DFT results

(111) facet of MgO, hydroxylated to 13.1 bridging OH per nm², Cl atom (bonded to B; accepting 2 H bonds from O; one of 3 alike) of intact adsorbed BCl3, coverage = 1.09/nm2 by r2SCAN+rVV10 (remark: a bond of the surface opens) => d_Cl-B 1.92 Å, min. accepted H-bond length (H···A, donor O) 2.22 Å, vertical distance above the highest heavy atom of the adsorbate-free surface 2.5 Å
aminated m-HfO2(001) with 3.8 bridging NH2/nm² and 3.8 bridging OH/nm², Cl atom (bonded to B; accepting an H bond from N; one of 2 alike) of intact adsorbed BCl3, coverage = 0.95/nm2 by r2SCAN+rVV10 (remark: the surface is metastable, as it has a lower form) => d_Cl-B 1.85 Å, H···A hydrogen-bond length (accepted from N) 2.27 Å, vertical distance above the highest heavy atom of the adsorbate-free surface 2.1 Å